Calculated properties

Ti(CH3)2Cp2 adsorbed on Si/Ti-terminated C54-TiSi2(131) (axes a < b < c) by r2SCAN+rVV10//rev-vdW-DF2 (remark: the same calculation in rev-vdW-DF2 missed its lab check on binding energies) => harmonic-oscillator adsorption free energy at 10 Pa, 200 °C -0.61 eV, harmonic-oscillator adsorption free energy at 10 Pa, 300 °C -0.32 eV, harmonic-oscillator adsorption free energy at 10 Pa, 400 °C -0.04 eV
a-Ga2O3, one Ne atom, most stable site in a single supercell, center 2.72 Å from the nearest unperturbed host atom, shortest guest–host distance d(Ne–O) = 2.78 Å by PBE0-D3(BJ) on r2SCAN+rVV10 geometries (remark: not checked against measurements; a learned potential made the glass) => solution energy (relative to the free gas, negative if bound) 0.04 eV
boron nitride (BN), N knock-on, h-BN structure, bonded to 3 B, 192-atom cell, 0 K, r2SCAN+rVV10 lattice parameters, PKA direction [0 -1 1 0.32] in four-index notation, 63° off-bond, 1.2 Å impact parameter on the B atom 2.6 Å ahead, individual trajectory, recoil energy 24.8 eV by RPBE on r2SCAN geometries (remark: not checked against measurements) => total formation energy of the relaxed residual defects 10.56 eV
germanium (Ge) [Fd-3m, cubic], undissociated screw dislocation with interstitial Co at its core,, Burgers vector 1/2⟨110⟩, line along ⟨110⟩, core structure: glide set, reconstructed with a double period, one defect per 16.1 Å of line by DFT (r2SCAN) (remark: this method missed its lab check in Si) => dislocation binding energy for a Fermi level 0.05 eV above the valence band maximum, positive if attractive 0.72 eV, dislocation binding energy for a Fermi level 0.15 eV above the valence band maximum, positive if attractive 0.82 eV
aqueous-phase rupture of the Si-H bond of the Si model Si(SiH3)F2-H by F⁻ accompanied by NH4⁺, 3 extra explicit H2O, [preassociated etchant] = 1 M, associative mechanism by ωB97M-V/C-PCM//B3LYP-D4 (remark: this method missed its lab check) => maximum Gibbs energy rise from the reactants or any on- or off-path minimum to a later transition state at 25 °C 93.4 kJ/mol, log₁₀(k_TST/s⁻¹) per bond (25 °C, [preassociated etchant] = 1 M) -3.6
solid Ho(C12H19N2)3 (C12H19N2 has SMILES CC(C)N=C(C#CC1CC1)[N-]C(C)C), molecular crystal, space group P-1, 2 formula units per primitive cell, an ordered model of a disordered crystal by r2SCAN+rVV10//rev-vdW-DF2 (remark: the same calculation in rev-vdW-DF2 missed its lab check on differences between like compounds) => static energy of sublimation ΔE_sub, phonons and molecular vibrations excluded 207.9 kJ/mol, sublimation enthalpy at 298 K from the static energy with a −2RT correction 202.9 kJ/mol
(101)-oriented alpha-cristobalite SiO2 with 4.9 Q3 Si-OH surface sites per nm², band of the antisymmetric Mo-N stretch of N bonded to two C and Mo (mixed with the symmetric N-C stretch of CH3 bonded to N; rock of CH3 bonded to N; one mode per cell) at the reacting site after the step O-Mo(NMe2)3* → O-MoH(NMe2)2* + MeN=CH2 (earlier: Mo(NMe2)4 binds at O-H and loses NMe2 as HNMe2), 1.6 nm² surface cell by DFT-PBEsol (remark: not checked against measurements; the product may have lower forms) => absolute IR intensity A per cell (E-field perpendicular to the surface) 1.3 km/mol
gas-phase dissociative electron attachment e⁻ + Cu(thd)2 → Cu(thd)⁻ + thd, thd: 2,2,6,6-tetramethyl-3,5-heptanedionato by B2GP-PLYP-D3(BJ)//ωB97X-D3(BJ) (remark: not checked against measurements) => thermochemical threshold E_th(0 K) 2.47 eV
niobium (Nb) [Im-3m, cubic], Nb-site Y impurity at the edge dislocation (b = 1/2⟨111⟩), b = 1/2⟨111⟩, ξ ∥ ⟨112⟩, (110) glide plane, defect repeated periodically every 8.0 Å along the line by DFT-PBEsol => distance between Y and its closest neighboring atom at the core 2.95 Å, net charge of Y at the dislocation core from Löwdin population analysis -0.14 e, core-centre distance of the minimum-energy site 1.8 Å, ΔV/V (Voronoi) of its most favorable site in the clean core 12.2 %
amorphous oxide of In and Ga in the atomic ratio 1:2, O atom (bonded to 2 In and 1 Ga; 3.39 Å from the defect) at interstitial H (charge -1; as a hydroxyl; nearest metals Ga at 2.4 Å, Ga at 2.5 Å, Ga at 2.6 Å, Ga at 2.6 Å and In at 2.8 Å) by DFT (r2SCAN) (remark: not checked against measurements; a learned potential made the glass; metals trap two of the electrons, and in HSE06 such forms are almost never as stable as charge +1; includes a lasting rearrangement of the glass; without the cell's charged background, about 0.2 eV higher per unit of positive charge; with the core hole its sign may differ) => O 1s XPS binding energy shift (initial-state approximation) referenced to the mean of all O sites in the defect-free film -0.56 eV, initial-state O 1s core-level binding energy shift relative to the same atom in the defect-free structure -0.10 eV
short-circuited Pt/o-Hf0.5Zr0.5O2/Pt heterostructure (polar Pca2_1 phase, all layers (111)-oriented), 6 cation planes thick, ordered alloy, fcc Pt strained to fit the film, abrupt single-domain model, polarization counted from cubic fluorite, with Ta in place of all the outermost cations and 1/2 O added for each outermost cation at its top interface, at the bottom electrode by PBEsol on r2SCAN+rVV10 geometries (remark: the same calculation in r2SCAN+rVV10 missed its lab check; an electrode reconstructed; includes any change in the interface's bonding) => change in electron Schottky barrier height on polarization reversal (P away from minus toward the electrode) -0.07 eV
F⁻-induced Si–O bond scission of Si(OH)3-OH in water, without additional explicit water molecules, etchant 1 mol L⁻¹, associative route by ωB97M-V/SMD//B3LYP-D4 (remark: this method missed its lab check; with so few waters the separated reactants lie too high, so the etchant seems too reactive) => Gibbs free energy of the reactant complex relative to the separated reactants at 25 °C -38.2 kJ/mol, relative Gibbs energy of TS1 (Si-F formation, 25 °C, separated reactants taken as zero) -24.3 kJ/mol, free energy of the adduct intermediate relative to the isolated reactants at 25 °C -47.6 kJ/mol, ΔG‡ of the second TS (Si–O scission with H transfer, 25 °C) measured from the separated reactants 14.5 kJ/mol, relative Gibbs energy of the post-reaction complex (25 °C, separated reactants as zero) -40.3 kJ/mol
an intermediate of the gas-phase protolysis Ru(CH3)Cp(CO)2 + CH3CH2OH → Ru(CH3CH2O)Cp(CO)2 + CH4, singlet, in which the incoming O or N is bound to a CO's carbon, off the path by r2SCAN-D4//ωB97X-D3(BJ) (remark: not checked against measurements) => enthalpy at 298 K with respect to the infinitely separated reactants 48.8 kJ/mol
SiH3SiH2SiH2 adsorbed on Ru/Si-terminated CsCl-type RuSi(110) precovered with 3.1 PF3 per nm², 0.97 nm² cell by rev-vdW-DF2 (remark: an adsorbate has partly split) => total net Bader charge summed over the adsorbate atoms 0.43 e, Δφ on adsorption -0.34 eV, ω_max of the adsorbate (harmonic) 2195 cm^-1
O vacancy near the interface of SiO2 on Si0.5Ge0.5(001) at the in-plane lattice constant of Si, at a depth of 0.4 Å in amorphous SiO2 from interface 1, 2-fold coordinated by Si by HISS (remark: one site in one model; the same calculation in HSE06 missed its lab check) => effective electron correlation energy, U_eff, of the defect in charge state +1 -2.81 eV
sodium chloride (NaCl) [Fm-3m, cubic], (110)[1-10] shear loading, all other σ_ij = 0 by DFT (r2SCAN) => G (small strain) 23.9 GPa
dissociation step *RhCl(PF3)2 → *RhCl(PF3) + *PF3 on B/Rh(111) with 23.5 B atoms per nm² already on the surface, supercell area of 1.57 nm² by harmonic transition-state theory on rev-vdW-DF2 (remark: this method missed its lab check on clean surfaces' barriers; the surface itself rearranges; a bond is so stretched that an adsorbate may be little more than its pieces; the layer rearranges into a higher form than its reference, and a lower one may exist; it may split as it lands; the layer has a lower arrangement that the search missed; the barrier may be far too high, as the path may not begin at the reactant's lowest pose; the search may have missed a lower arrangement of the layer; may be too fast, as any rise to the separated fragments isn't counted) => log₁₀ of the forward rate constant k_f (s⁻¹) at 200 °C 2.8, log₁₀ of the forward rate constant k_f (s⁻¹) at 300 °C 4.7, log₁₀ of the forward rate constant k_f (s⁻¹) at 400 °C 6.1
amorphous Ga-Zn oxide (Ga:Zn = 5:1), Zn atom (bonded to 5 O; 3.63 Å from the defect) at an O vacancy holding one H (charge +1; as H on metal; the missing O was bonded to 3 Ga; nearest metals Ga at 1.8 Å, Ga at 2.1 Å, Ga at 2.9 Å, Ga at 3.1 Å and Ga at 3.7 Å) by LAK on r2SCAN geometries (remark: such values missed their lab check; a learned potential made the glass; includes a lasting rearrangement of the glass) => zinc-67 quadrupolar coupling C_Q 19.9 MHz
zinc blende ZnS [F-43m, cubic], V_Zn center, spin state with total moment 1 μB for defect charge +1 and 0 μB for defect charge 0 by DFT (r2SCAN) (remark: the spin is unsure; one charge would lose its carrier to a band) => configuration-coordinate difference ΔQ between the q = +1 and q = 0 equilibrium geometries 1.46 amu^½ Å, maximum atomic displacement between charge states +1 and 0 0.09 Å
the reaction MoCp2Cl2* → MoCp2Cl* + Cl* on Mo(110) precovered with 11.4 O per nm², 1.75 nm² cell by optB88-vdW//rev-vdW-DF2 (remark: the same calculation in rev-vdW-DF2 missed its lab check on clean surfaces' barriers; the layer has a lower arrangement that the search missed; the barrier may be far too high, as the path may not begin at the reactant's lowest pose; the layer rearranges into a higher form than its reference, and a lower one may exist; no saddle was found on the path) => peak energy of the proposed reaction pathway with respect to the adsorbed reactant 0.66 eV
Bi_5/1T-SnS2 (monolayer), lowest-energy structure found, unreacted with the surface by r2SCAN+rVV10 (remark: this method missed its lab check) => E_b/n relative to isolated gas-phase atoms (positive = bound) 2.13 eV, E_frag (3 + 2 atoms, fragments adsorbed) 2.45 eV
the reaction C2H4* → CH2CH* + H* on Ir(100) by harmonic transition-state theory on r2SCAN+rVV10//rev-vdW-DF2 (remark: the same calculation in rev-vdW-DF2 missed its lab check on barriers) => log₁₀ of the forward rate constant k_f (s⁻¹) at 200 °C 12.3, log₁₀ of the forward rate constant k_f (s⁻¹) at 300 °C 12.3, log₁₀ of the forward rate constant k_f (s⁻¹) at 400 °C 12.3, common logarithm of the rate constant of the back reaction in s⁻¹ per site, at 300 °C and unit coverages 5.9, log10 of the reaction probability per gas-surface collision at 300 °C 0.0
Si0.5Ge0.5(100)-(2×1) with one H per dimer atom, etch step H(g) → H (on its neighbour Si), with the surface's Ge-Si parted (the first reaction of H• near the Ge-Si dimer bond of (*Si)2(*SiH)GeH), near the site: one Si atom starts bonded to H at 1.49, Ge at 2.38, Ge at 2.39, Ge at 2.44 Å, 1.22 nm² cell by HSE06-D3(BJ)//r2SCAN+rVV10 with a CCSD(T) cluster correction (remark: not checked against measurements; one random arrangement of the alloy) => reaction energy with the separated reactants as the zero of energy -1.12 eV
pristine platinum (111) substrate, Cl atom (in Cl3Si; bonded to Si, and to Pt of the surface) of reacted SiHCl3 (split into Cl3Si (on Pt) and H (on Pt)), adsorption density 0.94 nm⁻² by PBEsol ΔSCF on r2SCAN+rVV10 geometries (remark: not checked against measurements; other products may be lower) => ΔBE(Cl 2p3/2) vs. Cl bonded to Si in SiHCl3(g) (adsorbate-free surface work function Φ added) -2.09 eV
initially bare Al(111), then modified (added Br: 4.8 per nm²), recoil ejection of AlBr2 from the surface, kick along the outward normal to the group AlBr2 as a whole, which has 1 Al-Al and 1 Al-Br bonds to the surface and whose Al lies 0.98 Å below the highest atom, 0.83 nm² cell at 0 K, one trajectory after a recoil of 4.764 eV by r2SCAN molecular dynamics => ejection angle from the surface normal as the AlBr3 clears the surface 22 degrees, tangential translational energy of the AlBr3 fragment as it breaks free of the surface 0.01 eV, ro-vibrational KE of AlBr3 upon detachment from the surface 0.47 eV, slab kinetic energy as AlBr3 clears the surface 1.39 eV, largest slab-atom displacement at the moment the ejected AlBr3 comes clear 3.81 Å
diamond cubic silicon, (F_i + C_i) complex, spin state with total moment 1 μB for defect charge 0 and 0 μB for defect charge -1 by DD-r2SCAN (remark: such barriers missed their lab check, and real ones can be far lower) => classical thermal barrier for electron capture from the 1D configuration-coordinate model, starting charge state 0 0.24 eV, Marcus activation energy for electron capture by the defect in charge state 0 0.23 eV, Marcus barrier for hole capture in charge state -1 1.00 eV
BF3 adsorbed on a free monolayer of WSe2, coverage 0.66 per nm², intact by ωB97M-V//r2SCAN+rVV10 (remark: not checked against measurements) => adsorption energy (negative if bound) -0.25 eV
GaN(10-10) passivated with a single NH2 on every outermost Ga and a single H on every outermost N, etch step *NH + HBr(g) → Br (held as an anion, near the surface but with no covalent bond to it) + *NH-H (HBr splitting its H-Br bond), cell area 0.99 nm² by HSE06-D3(BJ)//r2SCAN+rVV10 (remark: not checked against measurements; a barrierless path may exist; a higher saddle may lie on the way; a lower path may exist; the saddle covers only a later part of the step; the saddle may be that of another motion) => E(TS) − E(separated reactants) 0.54 eV, overall forward barrier (maximum energy rise between any two states in reaction order) 2.25 eV
CH2N(CH2)CH2 adsorbate on Al/Cu-terminated η2-CuAl(001) slab (axes b < c < a) by optB88-vdW//rev-vdW-DF2 (remark: the same calculation in rev-vdW-DF2 missed its lab check) => formation energy E_f with respect to gaseous CH4, NH3 and H2 2.51 eV
dissociation of adsorbed SiH3N(CH3)2 into SiH2N(CH3)2* and H* on Si-terminated MoSi2(112) (tetragonal phase) bearing 1.8 C6H6 per nm², supercell area of 1.65 nm² by optB88-vdW//rev-vdW-DF2 (remark: the same calculation in rev-vdW-DF2 missed its lab check on clean surfaces' barriers; the barrier may be too high, as the path starts above the reactants' lowest state; the clean surface's cell may differ in width) => transition-state energy relative to that on the clean surface, both referenced to the gas phase 0.67 eV
amorphous Al2O3 on β-Ga2O3(-201), Ga atom (bonded to 5 O at 1.95 to 2.23 Å and 1 Ga at 2.61 Å; 1.9 Å from the defect's centre; 2.1 Å into the β-Ga2O3 from the interface) at an O vacancy (charge 0; 0.8 Å into the β-Ga2O3 from the interface) in a stack by PBEsol ΔSCF on HSE06 geometries (remark: atoms' shifts narrowly missed their lab check; one small model of the interface; the glass has partly ordered) => E_B(Ga 2p, with defect) − E_B(Ga 2p, same atom without defect) -0.23 eV, initial-state contribution to the Ga 2p core-level shift relative to the same atom without the defect 0.30 eV, final-state component of the Ga 2p CLS vs. the same atom in the defect-free cell -0.53 eV
reaction RuCp2* → Ru(cyclo[CCHCHCHCH])(Cp)* + H* on Al-terminated RuAl(100) precovered with 2.5 (Cp) per nm², supercell area of 1.61 nm² by optB88-vdW//rev-vdW-DF2 (remark: the same calculation in rev-vdW-DF2 missed its lab check on clean surfaces' barriers; the saddle has no imaginary mode on a rigid slab; the barrier may be too low, as DFT didn't follow the whole path; DFT didn't follow the whole path) => activation energy from the adsorbed reactant 1.46 eV, transition-state energy referenced to the vapor-phase reactant 0.63 eV